According to harmonic transition-state theory on r²SCAN+rVV10//rev-vdW-DF2, the reaction MoH2Cp2* → MoH2(cyclo[CCHCHCHCH])(Cp)* + H* on Si-terminated tetragonal MoSi2(112) precovered with 19.4 Mo per nm² (1.65 nm² cell) (remark: the same calculation in rev-vdW-DF2 missed its lab check on clean surfaces' barriers; may be too fast, as any rise to the separated fragments isn't counted) has a log₁₀ of the surface reaction probability per collision from the gas phase at 300 °C of 0.0.
At the r²SCAN level, an In-on-Al substitution (InAl) in alpha-Al2O3 in R-3c, #167 (μ_tot(q = -1) = 1 μB, μ_tot(q = -2) = 0 μB) (remark: one charge is never the lowest (negative U); this method missed its lab check) shows a double acceptor level (−1/−2) above Ev of 6.63 eV and a double acceptor level (−1/−2) below Ec of 0.52 eV.
At the PBEsol on HSE06 geometries level, a Mn-on-Ga substitution (MnGa) in cubic GaAs (charge -1, spin 5/2, about Td symmetry, nucleus: As with 4 Ga at 2.45 to 2.46 Å, 10.13 Å from the atom with the most spin, mean of 12 alike) shows a ⁷⁵As nuclear quadrupole coupling constant of -3.17 MHz and a Voronoi atomic spin population ρ of 0.003 electrons.
At the PBEsol on HSE06 geometries level, a pair made of a Ba-on-Hf substitution and interstitial F (Ba_Hf–F_i) in m-HfO2 (charge 0, spin 1/2, about C1 symmetry, nucleus: F with 3 Hf at 2.17 to 2.66 Å, 2 O at 2.27 to 2.37 Å and 1 Ba at 2.40 Å, part of the defect, 3.02 Å from the atom with the most spin) (remark: a lower, rearranged state exists) shows a Voronoi atomic spin population ρ of 0.001 electrons.